rocksalt lead monoselenide | r2SCAN+rVV10 and r2SCAN | absolute Raman scattering efficiency of the strongest line 0 ×10⁻⁹ per cm per sr | spectrally integrated Raman efficiency (all bands) 0 ×10⁻⁹ per cm per sr | average ion-clamped dielectric constant 17.58; vs experiment: electronic permittivity = 24 (cubic)
Mg3CuO4 (space group Pm-3m) | r2SCAN | absolute Raman scattering efficiency of the strongest line 0 ×10⁻⁹ per cm per sr | spectrally integrated Raman efficiency (all bands) 0 ×10⁻⁹ per cm per sr